Simulation summary

transition-state theory on rev-vdW-DF2//r2SCAN+rVV10 (no better than guessing on published processes) gives the initial uptake of Mo(CO)6 after the inhibitor benzotriazole (100 Pa; a full layer wherever it stays) on pair of bare Mo(110) and, as its reference, amorphous SiO₂ with 4.1 OH/nm² (p_precursor = 10 Pa) (remark: this method missed its lab check on sticking probabilities; first steps on ideal surfaces, not a film's selectivity; one patch of a glass that a learned potential made; the limits are for a further step that takes 1 s or no time; the slab has a lower form; this approach missed its lab check on selectivity; uptake on Mo(110) is rough; uptake on SiO2 may be too low) a lower limit of log10 r_uptake(Mo(110)) − log10 r_uptake(SiO₂) at 250 °C of 10.0, a lower limit of log10 r_uptake(Mo(110)) − log10 r_uptake(SiO₂) at 350 °C of 6.1, a log10(uptake rate on Mo(110) / uptake rate on SiO₂) at 250 °C, upper limit of 13.4 and a log10(uptake rate on Mo(110) / uptake rate on SiO₂) at 350 °C, upper limit of 11.6.